DFT results

DFT (r2SCAN) predicts that CuZn (Pm-3m) (on the lattice of AuZn) has a bulk elastic modulus of 32 GPa. Experiment gives unstrained CuZn (Pm-3m) a bulk modulus of 116.2 GPa (298 K, adiabatic).
DFT-PBE predicts that PbAsO$_3$ (Fm$\bar{3}$m, #225) has a formation enthalpy of -0.95 eV/atom.
DFT-PBE predicts that Ti$_2$ScKO$_6$ (P4/mmm, #123) (remark: without LO-TO splitting) has a highest-frequency Γ mode without LO–TO splitting of 808 cm-1.
DFT-PBEsol predicts that ordered NbAs$_{0.5}$P$_{0.5}$ (Pc, #7) (-1% uniaxial strain along [100]) has a strain-induced change in total energy of 2.071 meV/atom and a uniaxial stress (tension positive) of -3.828 GPa.
DFT-PBEsol gives W$_3$Ge$_2$Si$_4$ (Fmm2, #42) (-0.8% biaxial strain in the (010) plane) (remark: doubtful) an electronic density of states near the Fermi level (within about 0.2 eV) of 0.113 states/eV per atom.
revPBE gives Mo$_3$W$_2$Nb (Cmm2, #35) (-1.5% biaxial strain in the (010) plane) an electronic density of states near the Fermi level (within about 0.2 eV) of 0.489 states/eV per atom.
rVV10 predicts that MoNbS$_4$ (P$\bar{6}$m2, #187) (on the lattice of NbMoSe4) has a mean nearest-neighbour (NN) spacing of 2.513 angstrom and a mean S-site bond distance (CN = 3) of 2.513 angstrom.
DFT-PBE gives Ba4HfO6 (R-3c) (+0.5% biaxial strain in the (0001) plane) a strain-induced change in total energy of 0.375 meV/atom and an average in-plane normal stress (+ tensile, − compressive) of 0.765 GPa.